Simulation summary

We ran transition-state theory on optB88-vdW//r²SCAN+rVV10 (no better than guessing on published processes) on the initial uptake of (tert-butylimido)tris(dimethylamido)tantalum after the inhibitor aniline (100 Pa; a full layer wherever it stays) on clean W(110) vs. a-Si3N4, σ(NH2) = 4.3 nm⁻², σ(NH) = 4.3 nm⁻² (precursor at 10 Pa) (remark: r2SCAN+rVV10 missed its lab check on sticking probabilities; first steps on ideal surfaces, not a film's selectivity; one patch of a glass that a learned potential made; the slab has a lower form; this approach missed its lab check on selectivity; uptake on W(110) is rough) and found that its log10 of the uptake selectivity for W(110) over Si3N4 (ratio of rates) at 150 °C is -2.0, its log10 of the uptake selectivity for W(110) over Si3N4 (ratio of rates) at 250 °C is -2.9 and its log10 of the uptake selectivity for W(110) over Si3N4 (ratio of rates) at 350 °C is -2.9.